Calculated properties

* Sn2PtSe5S (space group Cm): rVV10 formation energy -0.37 eV atom⁻¹
* PtSnSe (space group Pca21): DFT (r2SCAN) formation energy -0.64 eV atom⁻¹
* CaHfPt2Sn intermetallic (space group I-4m2): DFT-PBEsol formation energy -0.84 eV atom⁻¹
* gadolinium rhodium hydride (GdRhH6) (space group R-3m): DFT-PBEsol formation energy -0.47 eV atom⁻¹